Simulation summary

According to PET-OMat-S (machine-learned potential), tetragonal Ni<sub>2</sub>CuPb [I4/mmm, No. 139] has an elastic constant C<sub>44</sub> of 44.63 GPa, a Poisson's ratio from the Hill-averaged bulk and shear moduli of 0.383, a longitudinal sound speed in the polycrystalline material of 3.871 km/s, a transverse elastic wave velocity in the polycrystal of 1.683 km/s and a θ<sub>D</sub> from elastic constants of 234.0 K.
According to DFT-r2SCAN, tetragonal PtPd<sub>2</sub>NiGe<sub>2</sub> [P-4m2, No. 115] has a ΔH<sub>f</sub> of -0.46 eV per atom.
At the DFT-HSE06 level, monoclinic ScGaN<sub>2</sub> [P2/m, No. 10] (-2.4% (100) biaxial strain) shows a calculated smallest direct gap of 2.495 eV, an E(ε) − E(0) of 19.00 meV atom⁻¹ and an average in-plane stress (tensile positive) of -12.75 GPa.
According to DFT-r2SCAN, monoclinic Mg<sub>2</sub>Sn<sub>2</sub>GeO<sub>8</sub> [C2, No. 5] has an electron band mass of 0.32 mₑ.
At the DFT-PBEsol level, orthorhombic CaZnO<sub>2</sub> [Pnma, No. 62] shows an electron band mass of 0.34 mₑ.
At the DFT-r2SCAN level, CaPdAlSi2 [I-4m2] (+2.4% biaxial strain in the (100) plane) shows an atomic volume of 18.1 Å3/atom.
At the Stillinger-Weber (force field) level, rhombohedral Cd<sub>2</sub>Zn<sub>3</sub>S<sub>3</sub>Se<sub>2</sub> [R3m, No. 160] shows a bulk modulus of 74 GPa.
At the PET-OMAD-S (machine-learned potential) level, SrAu2Te2 [I4/mmm] shows a ΔH<sub>f</sub> of -0.51 eV per atom.